Simulation summary

r²SCAN+rVV10 gives tetragonal (P42/nmc) Hf0.5Zr0.5O2 with Al on 18.8% of the cation sites and compensating vacancies on 4.69% of the O sites (stress-free, one quasi-random Hf13Zr13Al6O61 cell) (remark: the tetragonal cell is distorted, and is tetragonal only on average) a cell volume normalised by the number of cation sites of 32.35 Å3.
r²SCAN+rVV10 predicts that rock salt Al0.67Sc0.33N with Mg on 2.08% of the cation sites and Hf on 2.08% of the cation sites (stress-free, one quasi-random Al30Sc16HfMgN48 cell) has a cell volume normalised by the number of cation sites of 18.94 Å3.
r²SCAN+rVV10 predicts that Ga–Sc co-doped polar o-phase ZrO2 (Pca2_1) with Ga on 6.25% and Sc on 6.25% of cation sites, compensated by vacancies on 3.12% of O sites (stress-free, one quasi-random Zr28Ga2Sc2O62 cell) (remark: the polar phase is strongly distorted) has a cell volume normalised by the number of cation sites of 33.80 Å3 and an average anion off-centring along the polar direction, relative to the fluorite sites of 0.229 Å.
r²SCAN+rVV10 gives cobalt-doped tetragonal HfO2 (space group P42/nmc) with Co on 9.38% of its cation sites and compensating vacancies on 4.69% of its O sites (stress-free, one quasi-random Hf29Co3O61 cell) (remark: the tetragonal cell is distorted, and is tetragonal only on average) a cell volume normalised by the number of cation sites of 32.68 Å3 and an overall spin moment of the cell obtained from a parallel-spin initial guess of 9 μB.
r²SCAN+rVV10 gives polar orthorhombic (Pca21) ZrO2 with Gd on 3.12% of the cation sites and F on 1.56% of the anion sites (stress-free, one quasi-random Zr31GdO63F cell, uniform polarization reversal through the tetragonal structure) (remark: 4f levels left out) a volume per cation site at the transition state of 34.22 Å3 and a theoretical band-gap energy (at the transition state) of 4.67 eV.
r²SCAN+rVV10 predicts that Pca2₁ HfO2 ((111) film at -2% biaxial strain, lowest unconstrained path found for polarization reversal in 32 formula units) has a volume per cation site at the transition state of 32.58 Å3 and a theoretical band-gap energy (at the transition state) of 5.06 eV.
r²SCAN+rVV10 predicts that vacancy-compensated Al-doped HfO2 in the antipolar Pbca structure, 12.5% Al on cation sites, 3.12% V_O on O sites (stress-free, one quasi-random Hf28Al4O62 cell) has a cell volume normalised by the number of cation sites of 32.11 Å3.
r²SCAN+rVV10 gives O-deficient, N-doped tetragonal HfO2 (P42/nmc) with 3.12% N on anion sites and 1.56% compensating vacancies on O sites (clamped to the polar phase's (111) plane at 0% biaxial strain, in its own lowest orientation, Hf32O61N2 cell) (remark: the tetragonal cell is distorted, and is tetragonal only on average) a cell volume normalised by the number of cation sites of 33.22 Å3 and a mean in-plane stress (tensile positive) of 1.9 GPa.
r²SCAN+rVV10 predicts that vacancy-compensated Ca-doped HfO2 (monoclinic, P21/c) with 3.12% Ca on cation sites and 1.56% vacancies on O sites (clamped to the polar phase's (111) plane at +2% biaxial strain, in its own lowest orientation, one quasi-random Hf31CaO63 cell) has a cell volume normalised by the number of cation sites of 33.33 Å3 and a mean in-plane stress (tensile positive) of -2.4 GPa.
r²SCAN+rVV10 predicts that rock salt Al0.75Sc0.25N with Ca on 2.08% of the cation sites and Hf on 2.08% of the cation sites (stress-free, one quasi-random Al34Sc12HfCaN48 cell) has a cell volume normalised by the number of cation sites of 18.56 Å3.
r²SCAN+rVV10 gives wurtzite AlN alloyed with Sc at 41.7% of the cation sites (stress-free, one quasi-random Al28Sc20N48 cell, lowest unconstrained path found for polarization reversal in 48 formula units) a volume per cation site at the transition state of 22.57 Å3, a c/a at the transition state of 1.278 and a theoretical band-gap energy (at the transition state) of 1.77 eV.
r²SCAN+rVV10 predicts that Ca and Nb co-doped wurtzite GaN (33.3% and 16.7% of cation sites, respectively) (stress-free, one quasi-random Ga24Ca16Nb8N48 cell) has a cell volume normalised by the number of cation sites of 27.62 Å3, an axial ratio of 1.532 and a ⟨u⟩ of 0.3902.
r²SCAN+rVV10 gives Ca and Ti co-doped wurtzite AlN (16.7% and 16.7% of cation sites, respectively) ((0001) film at -3% biaxial strain, one quasi-random Al32Ca8Ti8N48 cell) a cell volume normalised by the number of cation sites of 22.53 Å3, an axial ratio of 1.661, a ⟨u⟩ of 0.3761 and a mean in-plane stress (tensile positive) of -10.3 GPa.
r²SCAN+rVV10 gives wurtzite GaN with Lu on 8.33% of the cation sites ((0001) film at -3% biaxial strain, one quasi-random Ga44Lu4N48 cell, lowest unconstrained path found for polarization reversal in 48 formula units) a volume per cation site at the transition state of 22.96 Å3, a c/a at the transition state of 1.738 and a theoretical band-gap energy (at the transition state) of 2.40 eV.
r²SCAN+rVV10 predicts that Pca2₁ Hf0.5Zr0.5O2 (clamped to the polar phase's (001) plane at 0% biaxial strain, in its own lowest orientation, one quasi-random Hf16Zr16O64 cell) has a cell volume normalised by the number of cation sites of 33.49 Å3 and a mean in-plane stress (tensile positive) of 0.0 GPa.
r²SCAN+rVV10 gives Pca2₁ ZrO2 with Al on 12.5% and Ta on 12.5% of the cation sites (stress-free, one quasi-random Zr24Al4Ta4O64 cell, uniform polarization reversal with the polar and spacer layers swapping roles) a volume per cation site at the transition state of 34.40 Å3 and a theoretical band-gap energy (at the transition state) of 4.32 eV.
r²SCAN+rVV10 predicts that tetragonal (P42/nmc) HfO2 with La on 6.25% of the cation sites and Ta on 6.25% of the cation sites (clamped to the polar phase's (001) plane at -2% biaxial strain, in its own lowest orientation, one quasi-random Hf28La2Ta2O64 cell) (remark: the tetragonal cell is distorted, and is tetragonal only on average) has a cell volume normalised by the number of cation sites of 33.74 Å3 and a mean in-plane stress (tensile positive) of -5.3 GPa.
r²SCAN+rVV10 gives Yb-doped zinc-blende AlN (33.3% of cations replaced) (stress-free, one quasi-random Al32Yb16N48 cell) a cell volume normalised by the number of cation sites of 24.61 Å3.
r²SCAN+rVV10 predicts that B-doped polar orthorhombic ZrO2 (Pca2₁) with B on 12.5% of cation sites and charge-compensating vacancies on 3.12% of O sites (stress-free, one quasi-random Zr28B4O62 cell, uniform polarization reversal with oxygen crossing the cation planes, through Pbcm) (remark: the polar phase is strongly distorted) has a volume per cation site at the transition state of 33.37 Å3 and a theoretical band-gap energy (at the transition state) of 3.89 eV.
r²SCAN+rVV10 predicts that Mg and Zr co-doped wurtzite AlN (4.17% and 4.17% of cation sites, respectively) (stress-free, one quasi-random Al44Mg2Zr2N48 cell) has a cell volume normalised by the number of cation sites of 21.28 Å3, an axial ratio of 1.591 and a ⟨u⟩ of 0.3835.
r²SCAN+rVV10 gives Mg-doped polar orthorhombic ZrO2 (Pca2₁) with Mg on 3.12% of cation sites and charge-compensating vacancies on 1.56% of O sites ((001) film at -1% biaxial strain, one quasi-random Zr31MgO63 cell, uniform polarization reversal with the polar and spacer layers swapping roles) a volume per cation site at the transition state of 33.46 Å3 and a theoretical band-gap energy (at the transition state) of 4.26 eV.
r²SCAN+rVV10 predicts that calcium-doped tetragonal Hf0.5Zr0.5O2 (space group P42/nmc) with Ca on 6.25% of its cation sites and compensating vacancies on 3.12% of its O sites (clamped to the polar phase's (111) plane at -2% biaxial strain, in its own lowest orientation, one quasi-random Hf15Zr15Ca2O62 cell) (remark: the tetragonal cell is distorted, and is tetragonal only on average) has a cell volume normalised by the number of cation sites of 33.25 Å3 and a mean in-plane stress (tensile positive) of -4.0 GPa.
r²SCAN+rVV10 predicts that polar orthorhombic (Pca21) ZrO2 with uncompensated vacancies on 1.56% of the O sites (stress-free, Zr32O63 cell, lowest unconstrained path found for polarization reversal in 32 formula units) has a volume per cation site at the transition state of 33.93 Å3 and a theoretical band-gap energy (at the transition state) of 1.60 eV.
r²SCAN+rVV10 predicts that polar orthorhombic (Pca21) Hf0.5Zr0.5O2 with Y on 6.25% of the cation sites and compensating vacancies on 1.56% of the O sites ((001) film at -1% biaxial strain, one quasi-random Hf15Zr15Y2O63 cell, uniform polarization reversal with oxygen crossing the cation planes, through Pbcm) has a volume per cation site at the transition state of 32.89 Å3 and a theoretical band-gap energy (at the transition state) of 3.85 eV.
r²SCAN+rVV10 gives zb-AlN:Ca,V with Ca on 25% and V on 12.5% of cation sites (stress-free, one quasi-random Al30Ca12V6N48 cell) a cell volume normalised by the number of cation sites of 24.02 Å3.
r²SCAN+rVV10 gives Ca/Si co-substituted GaN in the layered hexagonal phase, kept flat, with cation-site fractions of 16.7% and 16.7%, respectively (stress-free, one quasi-random Ga32Ca8Si8N48 cell) a cell volume normalised by the number of cation sites of 23.24 Å3 and an axial ratio of 1.380.
r²SCAN+rVV10 gives polar orthorhombic (Pca21) HfO2 with Se on 6.25% of the anion sites (stress-free, Hf32O60Se4 cell, lowest unconstrained path found for polarization reversal in 32 formula units) a volume per cation site at the transition state of 34.58 Å3 and a theoretical band-gap energy (at the transition state) of 2.68 eV.
r²SCAN+rVV10 predicts that O-deficient antipolar orthorhombic (Pbca) HfO2 with 1.56% of the O sites vacant, uncompensated (clamped to the polar phase's (001) plane at -2% biaxial strain, in its own lowest orientation, Hf32O63 cell) has a cell volume normalised by the number of cation sites of 32.89 Å3 and a mean in-plane stress (tensile positive) of 0.9 GPa.
r²SCAN+rVV10 gives layered hexagonal ZnO doped with 16.7 cat% Mg, held flat (clamped to the wurtzite phase's (0001) plane at +3% biaxial strain, one quasi-random Zn40Mg8O48 cell) a cell volume normalised by the number of cation sites of 21.86 Å3, an axial ratio of 1.369 and a mean in-plane stress (tensile positive) of -8.7 GPa.
r²SCAN+rVV10 gives rock salt Al0.75Sc0.25N with Ca on 4.17% of the cation sites and Zr on 4.17% of the cation sites (stress-free, one quasi-random Al32Sc12Zr2Ca2N48 cell) a cell volume normalised by the number of cation sites of 19.00 Å3.
r²SCAN+rVV10 predicts that Fe-doped polar orthorhombic Hf0.5Zr0.5O2 (Pca2₁) with Fe on 6.25% of cation sites and charge-compensating vacancies on 1.56% of O sites (stress-free, one quasi-random Hf15Zr15Fe2O63 cell, uniform polarization reversal with the polar and spacer layers swapping roles) (remark: another path to the same state is lower) has a volume per cation site at the transition state of 35.55 Å3 and a theoretical band-gap energy (at the transition state) of 2.02 eV.
r²SCAN+rVV10 gives polar o-Hf0.5Zr0.5O2 with 6.25% of the cations replaced by Te (stress-free, one quasi-random Hf15Zr15Te2O64 cell, uniform polarization reversal with oxygen crossing the cation planes, through Pbcm) a volume per cation site at the transition state of 33.22 Å3 and a theoretical band-gap energy (at the transition state) of 3.72 eV.